First-principles data

Within AM05, MoPt2Ni [P4/mmm] (remark: doubtful: it includes the strain energy of another functional's geometry) is found to have a formation energy per atom of -0.24 eV per atom. GaAlIn2Sb4 (gallium aluminum indium antimonide) [#8] was studied in SevenNet-0 (machine-learned potential), where its Debye temperature from elastic constants equals 169.0 K.